Computed values

Formula & Symmetry & Case & Functional & Remark & Result \\
\hline
tetragonal Al5NbRh & P4/mmm & - & PET-OMAD-S (machine-learned potential) & - & Voigt–Reuss–Hill shear modulus 64.34 GPa; polycrystalline Young's modulus (Hill) 164.5 GPa; elastic constant C11 200.5 GPa; elastic constant C12 79.74 GPa; elastic constant C13 82.67 GPa; elastic constant C33 226.1 GPa \\
trigonal CGe3Sn8 & P3m1 & - & GFN1-xTB (tight binding) & doubtful: it relaxed to a cell whose proportions differ from the given one's by over 8% & Voigt–Reuss–Hill shear modulus 11.89 GPa; polycrystalline Young's modulus (Hill) 33.79 GPa; elastic constant C11 89.71 GPa; elastic constant C12 63.94 GPa; elastic constant C13 58.66 GPa; elastic constant C33 96.62 GPa \\
trigonal IO6PtRb & P312 & at the lattice parameters of KPtO6I & MACE-MPA-0 (machine-learned potential) & - & Voigt–Reuss–Hill shear modulus 24.22 GPa; polycrystalline Young's modulus (Hill) 63.75 GPa; elastic constant C11 130.8 GPa; elastic constant C12 60.14 GPa; elastic constant C13 34.36 GPa; elastic constant C33 57.75 GPa \\
Mn4CoPd15 & P4/mmm & - & MACE-MPA-0 (machine-learned potential) & - & Voigt–Reuss–Hill shear modulus 58.28 GPa; polycrystalline Young's modulus (Hill) 154.1 GPa; elastic constant C11 188.9 GPa; elastic constant C12 122.5 GPa; elastic constant C13 121.4 GPa; elastic constant C33 187.8 GPa \\
tetragonal LaNiRuSn2 & P4/nmm & - & PET-OMat-S (machine-learned potential) & - & Voigt–Reuss–Hill shear modulus 31.43 GPa; polycrystalline Young's modulus (Hill) 85.16 GPa; elastic constant C11 148.1 GPa; elastic constant C12 71.02 GPa; elastic constant C13 77.58 GPa; elastic constant C33 132.3 GPa \\
Nb3Mo13 & Amm2 & - & PET-MAD-S 1.6 (machine-learned potential) & - & Voigt–Reuss–Hill shear modulus 84.39 GPa; polycrystalline Young's modulus (Hill) 216.2 GPa; ν (Hill average) 0.281; longitudinal wave velocity of the polycrystalline aggregate 5.308 km s⁻¹; polycrystalline shear wave velocity 2.928 km s⁻¹; Debye temperature from elastic constants 384.8 K \\
Ca4CdPb2 & R-3m & - & r2SCAN meta-GGA & - & Voigt–Reuss–Hill shear modulus 24.29 GPa; polycrystalline Young's modulus (Hill) 58.50 GPa; elastic constant C11 66.37 GPa; elastic constant C12 17.54 GPa; elastic constant C13 15.72 GPa; elastic constant C33 65.94 GPa \\
NpCuSbO & P4/nmm & - & MACE-MPA-0 (machine-learned potential) & - & Voigt–Reuss–Hill shear modulus 30.01 GPa; polycrystalline Young's modulus (Hill) 80.39 GPa; elastic constant C11 133.4 GPa; elastic constant C12 67.37 GPa; elastic constant C13 67.25 GPa; elastic constant C33 93.83 GPa \\